According to DFT (r2SCAN), tetragonal Rb4RhO4 (rubidium rhodium oxide) (I4/m, No. 87) has a volume of 20.9 Å³ per atom. At the rev-vdW-DF2 level, Ba2SeBr3 (P-1) (remark: the crystal is unstable) shows an energy to give off solid Br of 1.26 eV per Br atom. According to DFT (PBE), TaIr2B2 (Cc) has a volume of 11.7 Å³ per atom. According to DFT (r2SCAN), cubic ZrVF6 (zirconium vanadium fluoride) (Fm-3m, No. 225) has a spin polarisation of a current along its best direction of 0.0 %, a largest altermagnetic splitting of 0.00 eV and a mean altermagnetic splitting of 0.000 eV. According to r²SCAN+U, RbMnZrF7 (Cmcm) has a theoretical band gap of 4.51 eV. At the r²SCAN+rVV10 level, Tl2MgS2 (P-3m1) shows a volume of 24.7 Å³ per atom. According to DFT (PBE), orthorhombic Rb-Au-Bi compound Rb2AuBi (Cmcm, No. 63) has a volume of 41.5 Å³ per atom. According to optB86b-vdW, monoclinic POI3 (C2, No. 5) has an energy of formation of -0.44 eV per atom. At the r²SCAN+U+rVV10 level, orthorhombic Ni2MnCl6 (nickel manganese chloride) (Pnnm, No. 58) shows a density of 3.57 g/cm³ and an energy above competing phases of 48 meV/atom. According to r²SCAN+rVV10, perovskite CaTcO3 has a net moment of 0.00 μB per atom. According to DFT (r2SCAN), monoclinic LiMgBO3 (C2/c, No. 15) has a theoretical least direct gap of 5.71 eV. As measured, SrH2 (Pnma) has a formation enthalpy of -179.9 kJ/mol (298 K). At the HSEsol level, hexagonal SrH2 (strontium hydride) (P6/mmm, No. 191) shows an energy of formation of -0.25 eV per atom. At the DFT (r2SCAN) level, orthorhombic Na5Ti3O8 (sodium titanium oxide) (F222, No. 22) shows a density of 3.74 g/cm³, an energy above competing phases of 38 meV/atom and a cohesive energy of 5.27 eV/atom. According to r²SCAN+rVV10, orthorhombic CsMnFeP2 (cesium manganese iron phosphide) (Cmme, No. 67) has a density of 4.47 g/cm³, an energy above competing phases of -33 meV/atom and a cohesive energy of 3.87 eV/atom. According to HSE06 with spin-orbit coupling, hexagonal KPbSb (potassium lead antimonide) (P63mc, No. 186) has an excess of the least direct gap over the band gap by HSE06 with spin-orbit coupling of 0.03 eV and a narrowing of HSE06's band gap by spin-orbit coupling of 0.38 eV. At the r²SCAN+rVV10 level, trigonal Cs2LiVI6 (cesium lithium vanadium iodide) (P-3m1, No. 164) shows an energy of formation of -1.30 eV per atom.